First-principles data

underdense amorphous InGaZnO4 of density 4.75 g/cm³, O atom (bonded to 2 In and 1 Ga; 3.56 Å from the defect) at interstitial H (charge +1; as a hydroxyl; nearest metals Ga at 2.5 Å, Ga at 2.7 Å, In at 2.8 Å, Ga at 3.3 Å and Ga at 3.9 Å) | LAK on r2SCAN geometries (remark: such values missed their lab check; a learned potential made the glass; includes a lasting rearrangement of the glass) | ¹⁷O QCC (C_Q) 5.51 MHz
second intermediate in the aqueous cleavage of the Si-Si bond of Si(OH)3-SiH3 (a cluster model of silicon) by water, 2 further explicit waters, in pure water, associative path; at this point: adduct | B3LYP-D4/C-PCM | d(Si–Si) for the bond to the leaving group 2.425 angstrom
ZrO2 (amorphous) between the (111) faces of two platinum electrodes, Zr atom (bonded to 7 O at 2.06 to 2.40 Å; 4.8 Å into the amorphous ZrO2 from the electrode's outer plane) in a stack | LAK ΔSCF on r2SCAN geometries (remark: atoms' shifts narrowly missed their lab check; one small model of the interface; the oxide's binding energies are probably too high) | Zr 3d binding energy relative to gas-phase ZrF4 (solid referenced to the Fermi level, gas to the vacuum level) -9.47 eV
the gas-phase reaction InH2(iPr) → InH + C3H8 | transition-state theory on PBE0-D3(BJ)//ωB97M-V (remark: not checked against measurements; a structure keeps a stray imaginary mode; a lower saddle may have been missed) | log10(k∞/s⁻¹) at 200 °C -10.5 | log10(k∞/s⁻¹) at 300 °C -6.3 | log10(k∞/s⁻¹) at 400 °C -3.4
amorphous Al2O3 with 7.2 OH/nm², MoCl5 adsorbed on a full inhibitor layer of benzenethiol (bound by PhSH + OH* → C6H5S* + H2O; 2.7 per nm²), 1.11 nm² cell, gas at 10 Pa | transition-state theory on rev-vdW-DF2//r2SCAN+rVV10 (remark: not checked against measurements; one patch of a glass that a learned potential made; the slab has a lower form; with estimated vibrations) | lg θ_eq for molecular adsorption at 400 °C, with no reactions considered -4.9
a-InGaZnO (In:Ga:Zn = 2:1:1), In atom (bonded to 6 O; 3.67 Å from the defect) at an O vacancy holding one H (charge +1; as H on metal; the missing O was bonded to 1 In, 1 Ga and 1 Zn; nearest metals Ga at 1.7 Å, Zn at 2.1 Å, In at 2.1 Å, In at 3.6 Å and In at 3.8 Å) | LAK on r2SCAN geometries (remark: such values missed their lab check, which had only other elements; a learned potential made the glass) | QCC C_Q for In-115 -109 MHz
CH3(ads) on clean Ir(111), coverage 0.98 per nm², intact | vdW-DF2 | d_min(C_ads-Ir_surf) 2.17 angstrom
clean (-111)-oriented monoclinic HfO2 surface, Hf atom (in Cl2Hf; bonded to 2 Cl, and to 3 O of the surface) of the adsorbed product of the step HfCl3* → HfCl2* + Cl* (earlier: HfCl4 dissociates at its bond to Cl), coverage 0.76 per nm² | r2SCAN ΔSCF on r2SCAN+rVV10 geometries (remark: not checked against measurements; the product may have lower forms; less sure for a transition metal in a compound) | XPS chemical shift of Hf 4f7/2 vs. Hf bonded to 4 Cl in HfCl4(g) -2.58 eV | Hf 4f7/2 initial-state shift vs. Hf bound to 4 Cl in HfCl4(g) -1.46 eV | final-state relaxation contribution to the Hf 4f7/2 chemical shift from hafnium bonded to 4 chlorine atoms in the free HfCl4 molecule -1.12 eV